amorphous InGaZnO4 quenched at 3 K/ps, O atom (bonded to 2 In, 1 Ga and 1 Zn; 2.53 Å from the defect) at an O vacancy holding one H (charge -1; as H on metal; the missing O was bonded to 1 In and 2 Ga; nearest metals Ga at 1.6 Å, In at 1.6 Å, Ga at 2.2 Å, In at 3.1 Å and Ga at 3.6 Å) by DFT-r2SCAN (remark: not checked against measurements; a learned potential made the glass; metals trap two of the electrons, and in HSE06 such forms are almost never as stable as charge +1; without the cell's charged background, about 0.2 eV higher per unit of positive charge; with the core hole its sign may differ) -> initial-state O 1s binding-energy shift (relative to its element's mean in the defect-free film) -0.06 eV, initial-state O 1s binding-energy shift (relative to the same atom without the defect) -0.28 eV